Relaxed structures from a DFT study of Nb on Si's site at the 30° Shockley partial in Si (Fd-3m)

They can include metastable forms and reference structures, such as a clean host or a free molecule. Learned potentials proposed many of the starting structures, and made any amorphous part.

The defect in the dipole's cell (NbSi575, net moment 1 μB), relaxed in r2SCAN:
576
Lattice="20.5541 -18.8822 0.9265 19.5229 18.8822 -0.7957 0 0 15.3992" pbc="T T T"
Si 11.993 9.029 -0.319
Si 27.572 9.815 -0.263
Si 16.502 5.889 -0.152
Si 25.389 6.666 -0.163
Si 25.365 9.015 -0.179
Si 14.227 9.826 -0.215
Si 14.244 12.201 -0.211
Si 16.554 3.532 -0.082
Si 23.231 3.527 -0.055
Si 23.177 5.879 -0.117
Si 18.727 6.668 -0.121
Si 18.707 9.025 -0.142
Si 20.931 9.806 -0.134
Si 20.938 12.163 -0.112
Si 23.158 12.947 -0.134
Si 16.49 12.965 -0.133
Si 16.538 15.326 -0.076
Si 23.191 15.303 -0.073
Si 21.022 2.74 -0.037
Si 18.784 16.11 -0.036
Si 12.381 -0.412 0.142
Si 18.922 -0.397 0.085
Si 14.553 0.388 0.071
Si 21.13 0.386 0.069
Si 12.423 -2.779 0.267
Si 25.753 -2.754 0.272
Si 28.089 -6.67 0.413
Si 10.289 -6.037 0.436
Si 10.284 -3.728 0.436
Si 30.326 -5.857 0.519
Si 30.336 -3.475 0.47
Si 8.05 -6.733 0.554
Si 5.876 -2.775 0.667
Si 32.592 -2.7 0.804
Si 5.951 -0.394 0.841
Si 3.787 0.407 0.925
Si 39.501 -0.401 1.025
Si 37.291 0.4 1.048
Si 32.779 -0.342 1.187
Si 4.064 2.761 1.155
Si 6.332 3.526 1.24
Si 6.378 5.891 1.318
Si 33.111 3.618 1.425
Si 33.134 5.954 1.482
Si 8.627 6.643 1.52
Si 28.687 6.75 1.65
Si 10.878 9.831 1.584
Si 9.184 -0.625 1.716
Si 10.952 2.693 1.681
Si 30.904 2.891 1.692
Si 13.139 5.878 1.681
Si 15.356 9.036 1.723
Si 28.683 9.08 1.653
Si 13.177 3.515 1.764
Si 26.544 3.546 1.818
Si 19.845 5.882 1.815
Si 26.503 5.9 1.758
Si 15.369 6.672 1.755
Si 22.063 6.663 1.808
Si 22.039 9.017 1.789
Si 17.589 9.813 1.777
Si 24.255 9.798 1.755
Si 24.253 12.147 1.775
Si 17.603 12.173 1.795
Si 19.834 12.954 1.819
Si 17.682 2.746 1.868
Si 24.346 2.745 1.877
Si 19.9 3.527 1.877
Si 19.881 15.312 1.88
Si 22.108 16.104 1.873
Si 15.601 -0.398 2.044
Si 22.258 -0.402 2
Si 28.81 -0.384 1.982
Si 11.246 0.366 2.038
Si 17.808 0.393 2.009
Si 24.453 0.391 1.979
Si 17.954 -16.12 2.078
Si 20.183 -15.324 2.066
Si 20.239 -12.966 2.145
Si 20.178 -3.537 2.119
Si 15.728 -2.752 2.131
Si 22.394 -2.755 2.129
Si 15.823 -12.154 2.2
Si 22.469 -12.182 2.165
Si 15.824 -9.806 2.229
Si 22.486 -9.822 2.197
Si 18.039 -9.025 2.192
Si 24.719 -9.044 2.246
Si 18.016 -6.673 2.181
Si 24.708 -6.682 2.228
Si 13.572 -5.901 2.245
Si 20.233 -5.891 2.173
Si 13.529 -3.549 2.194
Si 26.902 -3.533 2.234
Si 26.939 -5.896 2.308
Si 9.168 -2.885 2.327
Si 29.126 -2.712 2.314
Si 30.873 0.618 2.255
Si 29.202 -9.857 2.406
Si 11.388 -9.056 2.355
Si 11.376 -6.72 2.374
Si 31.453 -6.672 2.47
Si 6.943 -5.96 2.499
Si 6.959 -3.62 2.543
Si 33.698 -5.902 2.644
Si 33.742 -3.536 2.704
Si 7.251 0.362 2.694
Si 36.008 -2.771 2.794
Si 2.708 -0.407 2.835
Si 0.516 0.398 2.866
Si 36.274 -0.413 2.991
Si 34.108 0.394 3.036
Si 7.477 2.702 3.149
Si 34.198 2.767 3.291
Si 32.029 6.723 3.427
Si 9.748 3.429 3.537
Si 9.754 5.82 3.479
Si 11.996 9.022 3.534
Si 29.792 3.724 3.582
Si 29.79 6.032 3.567
Si 11.99 6.643 3.58
Si 14.234 9.809 3.641
Si 27.576 9.826 3.602
Si 14.322 2.737 3.733
Si 27.656 2.766 3.74
Si 16.496 5.889 3.701
Si 23.181 5.884 3.736
Si 18.724 6.668 3.732
Si 25.39 6.678 3.688
Si 18.705 9.026 3.709
Si 25.367 9.027 3.674
Si 20.931 9.808 3.717
Si 14.257 12.176 3.652
Si 20.941 12.166 3.737
Si 23.165 12.949 3.716
Si 16.497 12.952 3.726
Si 21.027 2.743 3.815
Si 16.548 3.53 3.773
Si 23.233 3.531 3.796
Si 16.552 15.311 3.79
Si 23.209 15.307 3.774
Si 18.791 16.104 3.822
Si 18.951 -0.395 3.931
Si 25.522 -0.402 3.939
Si 21.152 0.39 3.919
Si 27.693 0.398 3.881
Si 21.275 -16.119 3.98
Si 16.883 -15.313 4.03
Si 23.517 -15.325 4.013
Si 19.057 -2.749 4.034
Si 12.229 -0.427 4.049
Si 14.444 0.387 3.953
Si 16.919 -12.957 4.105
Si 23.577 -12.965 4.091
Si 19.139 -12.172 4.079
Si 19.147 -9.816 4.113
Si 21.37 -9.034 4.119
Si 21.351 -6.678 4.107
Si 16.904 -5.891 4.107
Si 23.576 -5.9 4.137
Si 16.849 -3.538 4.056
Si 23.525 -3.544 4.075
Si 12.416 -2.773 4.125
Si 25.745 -2.75 4.12
Si 25.819 -12.191 4.16
Si 12.51 -9.829 4.248
Si 25.845 -9.823 4.184
Si 14.715 -9.026 4.164
Si 14.694 -6.677 4.157
Si 28.085 -9.045 4.302
Si 28.094 -6.665 4.257
Si 10.244 -5.91 4.296
Si 10.225 -3.55 4.301
Si 30.344 -3.455 4.294
Si 8.042 -6.715 4.416
Si 30.332 -5.845 4.353
Si 5.914 -2.798 4.512
Si 32.634 -2.74 4.628
Si 6.122 -0.434 4.631
Si 3.911 0.388 4.732
Si 30.937 0.612 4.721
Si 33 -0.406 4.94
Si 39.513 -0.409 4.917
Si 37.334 0.398 4.957
Si 4.08 2.752 4.995
Si 6.344 3.515 5.074
Si 33.14 3.615 5.244
Si 6.385 5.884 5.159
Si 33.145 5.952 5.321
Si 30.944 2.861 5.399
Si 8.632 6.642 5.364
Si 10.876 9.837 5.429
Si 10.923 2.679 5.547
Si 13.129 5.867 5.537
Si 28.697 6.729 5.525
Si 28.689 9.064 5.516
Si 13.16 3.5 5.62
Si 26.503 5.901 5.609
Si 15.362 6.664 5.611
Si 15.354 9.029 5.583
Si 22.037 9.017 5.642
Si 17.589 9.807 5.631
Si 24.254 9.795 5.611
Si 24.247 12.144 5.633
Si 28.997 -0.358 5.723
Si 17.689 2.748 5.718
Si 24.349 2.744 5.729
Si 19.907 3.529 5.73
Si 26.544 3.549 5.659
Si 19.848 5.884 5.666
Si 22.066 6.664 5.661
Si 17.607 12.167 5.652
Si 19.838 12.952 5.671
Si 19.889 15.31 5.735
Si 22.118 16.106 5.719
Si 17.83 0.395 5.837
Si 17.965 -16.116 5.932
Si 20.189 -15.318 5.921
Si 15.634 -0.399 5.854
Si 22.249 -0.403 5.871
Si 24.445 0.389 5.856
Si 20.24 -12.961 5.996
Si 15.831 -12.152 6.045
Si 22.469 -12.174 6.017
Si 22.489 -9.815 6.047
Si 18.041 -9.024 6.043
Si 18.015 -6.672 6.035
Si 20.232 -5.891 6.025
Si 13.535 -3.554 6.043
Si 20.177 -3.537 5.971
Si 15.733 -2.753 5.974
Si 22.393 -2.756 5.981
Si 11.089 0.348 5.989
Si 15.826 -9.804 6.078
Si 24.723 -9.036 6.097
Si 24.718 -6.672 6.076
Si 13.577 -5.906 6.087
Si 26.922 -3.514 6.073
Si 29.159 -2.693 6.147
Si 11.389 -9.064 6.178
Si 11.38 -6.728 6.175
Si 26.952 -5.883 6.152
Si 29.203 -9.858 6.252
Si 31.449 -6.663 6.315
Si 9.141 -2.873 6.307
Si 6.935 -5.961 6.366
Si 6.94 -3.623 6.428
Si 33.699 -5.915 6.496
Si 33.749 -3.554 6.556
Si 36.008 -2.773 6.648
Si 2.769 -0.406 6.649
Si 7.085 0.391 6.647
Si 0.575 0.397 6.705
Si 36.23 -0.41 6.865
Si 34.057 0.423 6.887
Si 9.138 -0.621 6.96
Si 7.446 2.721 7.019
Si 34.19 2.778 7.135
Si 9.746 5.828 7.333
Si 32.037 6.719 7.268
Si 9.731 3.44 7.393
Si 29.854 3.557 7.4
Si 29.839 5.912 7.399
Si 11.985 6.649 7.431
Si 11.992 9.029 7.383
Si 25.395 6.663 7.545
Si 25.367 9.013 7.528
Si 14.23 9.818 7.497
Si 27.575 9.809 7.455
Si 14.25 12.188 7.517
Si 14.333 2.736 7.579
Si 27.671 2.767 7.573
Si 16.552 3.534 7.621
Si 16.5 5.891 7.552
Si 23.182 5.88 7.59
Si 18.726 6.669 7.583
Si 18.705 9.026 7.563
Si 20.93 9.807 7.57
Si 20.936 12.164 7.593
Si 23.156 12.948 7.57
Si 16.496 12.956 7.577
Si 16.549 15.315 7.648
Si 23.189 15.305 7.632
Si 27.854 0.426 7.661
Si 21.032 2.74 7.67
Si 23.244 3.528 7.652
Si 18.793 16.107 7.674
Si 21.288 -16.117 7.829
Si 12.378 -0.412 7.843
Si 18.924 -0.396 7.793
Si 25.645 -0.398 7.75
Si 14.55 0.389 7.773
Si 21.134 0.386 7.781
Si 16.882 -15.314 7.879
Si 23.528 -15.326 7.855
Si 23.582 -12.966 7.936
Si 19.139 -12.172 7.93
Si 16.844 -3.536 7.908
Si 23.538 -3.536 7.921
Si 19.053 -2.75 7.886
Si 16.919 -12.957 7.953
Si 25.825 -12.196 8.004
Si 19.15 -9.815 7.962
Si 25.847 -9.826 8.031
Si 14.711 -9.03 8.014
Si 21.373 -9.032 7.969
Si 14.685 -6.681 8.009
Si 21.358 -6.674 7.955
Si 16.896 -5.89 7.959
Si 23.585 -5.895 7.985
Si 12.422 -2.779 7.967
Si 25.765 -2.749 7.962
Si 12.498 -9.817 8.095
Si 28.086 -9.045 8.15
Si 28.094 -6.664 8.105
Si 10.288 -6.035 8.138
Si 10.282 -3.726 8.137
Si 30.339 -3.448 8.145
Si 30.331 -5.841 8.204
Si 8.051 -6.736 8.266
Si 5.873 -2.773 8.372
Si 32.631 -2.762 8.476
Si 5.946 -0.392 8.546
Si 3.78 0.408 8.634
Si 33.026 -0.439 8.786
Si 39.54 -0.406 8.755
Si 37.347 0.397 8.804
Si 4.061 2.762 8.857
Si 6.331 3.527 8.941
Si 6.377 5.892 9.018
Si 33.149 3.595 9.111
Si 33.147 5.938 9.163
Si 8.626 6.646 9.219
Si 30.961 2.81 9.322
Si 28.725 6.682 9.345
Si 10.875 9.841 9.281
Si 9.182 -0.624 9.416
Si 10.95 2.693 9.381
Si 13.136 5.879 9.382
Si 15.354 9.035 9.435
Si 28.702 9.033 9.355
Si 31.057 0.481 9.514
Si 13.174 3.516 9.464
Si 26.586 3.527 9.518
Si 19.845 5.881 9.517
Si 26.522 5.882 9.463
Si 15.366 6.672 9.46
Si 22.064 6.663 9.51
Si 22.039 9.016 9.491
Si 17.587 9.813 9.483
Si 24.255 9.796 9.458
Si 24.253 12.146 9.477
Si 17.601 12.173 9.507
Si 19.832 12.955 9.525
Si 28.904 -0.413 9.627
Si 17.684 2.745 9.568
Si 24.377 2.741 9.581
Si 19.902 3.526 9.578
Si 19.879 15.312 9.593
Si 22.107 16.106 9.579
Si 15.599 -0.4 9.745
Si 22.295 -0.401 9.699
Si 11.243 0.367 9.738
Si 17.805 0.392 9.71
Si 24.512 0.39 9.667
Si 17.965 -16.116 9.783
Si 20.19 -15.321 9.769
Si 20.242 -12.963 9.845
Si 20.185 -3.534 9.819
Si 15.727 -2.754 9.831
Si 22.406 -2.754 9.828
Si 15.832 -12.158 9.895
Si 22.471 -12.18 9.864
Si 15.826 -9.809 9.926
Si 22.489 -9.82 9.896
Si 18.042 -9.025 9.891
Si 24.721 -9.043 9.945
Si 18.019 -6.672 9.88
Si 24.712 -6.68 9.925
Si 13.572 -5.906 9.943
Si 20.238 -5.889 9.872
Si 13.528 -3.553 9.893
Si 26.912 -3.535 9.923
Si 11.392 -9.065 10.05
Si 26.945 -5.898 10.004
Si 9.167 -2.884 10.028
Si 29.144 -2.735 10.02
Si 29.201 -9.853 10.105
Si 11.376 -6.727 10.072
Si 31.446 -6.658 10.17
Si 6.942 -5.958 10.204
Si 6.959 -3.619 10.246
Si 33.687 -5.883 10.36
Si 33.714 -3.512 10.444
Si 7.251 0.365 10.395
Si 35.991 -2.764 10.5
Si 2.708 -0.407 10.553
Si 0.516 0.397 10.6
Si 36.237 -0.405 10.715
Si 34.052 0.382 10.796
Si 7.476 2.705 10.849
Si 34.199 2.759 10.999
Si 32.065 6.714 11.118
Si 9.747 3.431 11.237
Si 9.753 5.823 11.178
Si 11.991 9.03 11.233
Si 29.855 3.639 11.289
Si 29.846 5.976 11.278
Si 11.988 6.649 11.279
Si 14.226 9.822 11.347
Si 27.584 9.807 11.292
Si 14.32 2.736 11.431
Si 16.495 5.886 11.401
Si 23.187 5.88 11.433
Si 18.722 6.667 11.431
Si 25.4 6.666 11.387
Si 18.705 9.025 11.41
Si 25.372 9.018 11.371
Si 20.93 9.808 11.417
Si 14.242 12.194 11.365
Si 20.942 12.165 11.439
Si 23.165 12.949 11.416
Si 16.485 12.964 11.431
Si 21.034 2.741 11.511
Si 27.676 2.747 11.47
Si 16.546 3.527 11.471
Si 23.245 3.525 11.493
Si 16.53 15.325 11.5
Si 23.211 15.308 11.475
Si 18.774 16.108 11.528
Si 18.96 -0.396 11.625
Si 25.566 -0.428 11.642
Si 27.76 0.342 11.619
Si 21.166 0.388 11.61
Si 21.272 -16.118 11.688
Si 16.88 -15.311 11.732
Si 23.515 -15.324 11.716
Si 19.06 -2.75 11.732
Si 12.227 -0.429 11.747
Si 14.441 0.386 11.651
Si 16.921 -12.955 11.805
Si 23.574 -12.966 11.793
Si 19.14 -12.17 11.779
Si 19.149 -9.813 11.812
Si 21.373 -9.032 11.818
Si 21.356 -6.675 11.806
Si 16.906 -5.892 11.806
Si 23.584 -5.9 11.837
Si 16.851 -3.539 11.754
Si 23.537 -3.542 11.776
Si 12.416 -2.775 11.824
Si 25.771 -2.774 11.828
Nb 30.202 1.078 11.798
Si 25.817 -12.192 11.861
Si 12.512 -9.834 11.943
Si 25.842 -9.825 11.885
Si 14.719 -9.03 11.863
Si 14.695 -6.68 11.855
Si 28.081 -9.046 12.003
Si 28.087 -6.668 11.96
Si 10.245 -5.915 11.993
Si 10.225 -3.554 11.999
Si 30.333 -3.465 12.015
Si 8.047 -6.727 12.109
Si 30.318 -5.847 12.058
Si 5.915 -2.794 12.212
Si 32.555 -2.6 12.313
Si 6.127 -0.431 12.333
Si 3.918 0.389 12.438
Si 32.502 -0.174 12.49
Si 39.465 -0.406 12.638
Si 37.266 0.398 12.692
Si 4.081 2.753 12.697
Si 6.345 3.517 12.775
Si 6.385 5.885 12.86
Si 33.16 3.659 12.955
Si 33.161 5.983 13.033
Si 8.631 6.644 13.065
Si 10.875 9.841 13.131
Si 10.924 2.679 13.245
Si 13.128 5.868 13.234
Si 28.708 6.7 13.22
Si 28.696 9.044 13.202
Si 31.019 2.86 13.304
Si 13.16 3.501 13.318
Si 26.508 5.886 13.308
Si 15.361 6.664 13.309
Si 15.353 9.029 13.279
Si 22.039 9.015 13.337
Si 17.587 9.809 13.329
Si 24.255 9.794 13.304
Si 24.25 12.143 13.328
Si 17.604 12.17 13.348
Si 17.688 2.745 13.413
Si 24.352 2.74 13.428
Si 19.905 3.527 13.423
Si 26.552 3.532 13.381
Si 19.847 5.881 13.362
Si 22.065 6.662 13.354
Si 19.836 12.953 13.369
Si 19.885 15.312 13.43
Si 22.116 16.106 13.417
Si 15.634 -0.401 13.549
Si 17.831 0.392 13.529
Si 17.947 -16.118 13.641
Si 20.176 -15.32 13.625
Si 22.262 -0.405 13.559
Si 29.1 -0.361 13.615
Si 24.464 0.387 13.555
Si 20.234 -12.963 13.699
Si 22.464 -12.176 13.718
Si 15.844 -12.137 13.748
Si 22.487 -9.816 13.748
Si 18.047 -9.018 13.743
Si 18.019 -6.667 13.734
Si 20.236 -5.888 13.725
Si 13.535 -3.556 13.741
Si 20.18 -3.535 13.669
Si 15.733 -2.755 13.672
Si 22.398 -2.757 13.68
Si 11.092 0.348 13.688
Si 15.832 -9.793 13.78
Si 24.721 -9.037 13.798
Si 24.717 -6.674 13.779
Si 13.577 -5.909 13.785
Si 26.934 -3.516 13.794
Si 11.392 -9.07 13.875
Si 11.38 -6.732 13.872
Si 26.951 -5.885 13.859
Si 29.172 -2.704 13.891
Si 29.202 -9.856 13.953
Si 31.439 -6.659 14.018
Si 9.143 -2.875 14.005
Si 6.936 -5.961 14.055
Si 6.943 -3.624 14.123
Si 33.67 -5.853 14.189
Si 33.686 -3.467 14.238
Si 35.957 -2.742 14.345
Si 2.765 -0.406 14.345
Si 7.092 0.392 14.345
Si 0.568 0.397 14.399
Si 33.756 0.439 14.541
Si 36.018 -0.369 14.552
Si 9.143 -0.622 14.659
Si 7.449 2.722 14.719
Si 34.144 2.77 14.86
Si 9.747 5.828 15.032
Si 32.032 6.732 14.98
Si 9.734 3.44 15.092
Si 29.82 5.961 15.138
Si 11.986 6.649 15.13
Si 29.82 3.625 15.163
Si 14.334 2.735 15.276
Si 27.658 2.753 15.303
Si 27.787 0.398 15.395
Si 21.284 -16.118 15.527
Si 25.595 -0.405 15.482
Si 16.851 -15.324 15.585
Si 23.525 -15.327 15.555
Si 23.58 -12.968 15.636
Si 19.13 -12.177 15.633
Si 16.844 -3.535 15.607
Si 23.53 -3.542 15.625
Si 19.053 -2.75 15.583
Si 16.908 -12.964 15.659
Si 25.822 -12.198 15.705
Si 19.145 -9.819 15.664
Si 25.845 -9.829 15.732
Si 14.712 -9.026 15.716
Si 21.369 -9.036 15.67
Si 14.685 -6.678 15.71
Si 21.354 -6.678 15.656
Si 16.897 -5.888 15.658
Si 23.579 -5.899 15.687
Si 12.497 -9.808 15.8
Si 28.083 -9.048 15.852
